{"formula": "(010) monoclinic Al₂Ge₂O₇ surface", "sg": "P2₁/c, monoclinic", "case": "film thickness 14.4 Å", "xc": "HSE06", "theoretical bandgap energy [eV]": 4.98}
{"formula": "hexagonal close-packed yttrium", "case": "substitutional tantalum, site fraction 1/36", "xc": "r²SCAN", "electronic DOS in a window of about ±0.4 eV centered on the Fermi energy [states/eV per atom]": 1.566}